MgSe2(001) surface in C2/m, No. 12, film 9.7 angstroms in thickness | r2SCAN | calculated min. direct gap: 1.244 eV
Na2Li2PbSb2(0001) surface in R-3m, No. 166, film 8.4 angstroms in thickness | HISS+SOC | calculated min. direct gap: 1.000 eV